* O vacancy with extra H near the As-terminated In₀.₅Ga₀.₅As(001)/Al₂O₃ interface, interface 1 (upper In₀.₅Ga₀.₅As(001), As-terminated, against Al₂O₃) + 2.8 Å into a-Al₂O₃: HISS (remark: one site in one model; shallow levels aren't counted) stable charge across the gap of In0.5Ga0.5As 1 e